At the r2SCAN level, AgCu4ZnO8 (I-4m2, #119) shows a modulus of rigidity (G) of 49 GPa and an elastic modulus of 134 GPa.

At the r2SCAN+U level, Y2Ni2O7 (Fd-3m) (temperature: 300, carriers: electrons, doping: 19) shows an effective energy of the polar optical phonons of 43 meV and a P-wave modulus (AMSET input) of 362 GPa.

According to r2SCAN+rVV10, Ta3P (I-42m) has an E_f of -0.65 eV atom⁻¹.

At the r2SCAN+rVV10 level, Zn2GaPN4 (I-4, #82) shows an E_f of -0.65 eV atom⁻¹.

According to r2SCAN+rVV10, the (1 0 -3) facet of BaRh2Bi2 (P2_1/m, #11) has a surface energy of 0.94 J m-2.

According to r2SCAN+rVV10, Ge2TeSe (R3m, #160) has a density ρ of 5.61 g/cc, an energy relative to the most stable decomposition products of 16 meV atom⁻¹ and an E_coh per atom of 3.47 eV atom⁻¹.

At the r2SCAN level, Li4Zn3S5 (I-4m2, #119) shows a theoretical band gap of 3.15 eV.

According to r2SCAN, the (1 0 0) facet of AlTi7N8 (Fm-3m, #225) has a H adsorption energy (r2SCAN) of -0.26 eV, a r²SCAN adsorption energy of OH of -1.37 eV and a r2SCAN adsorption energy of H relative to that of OH of 1.11 eV.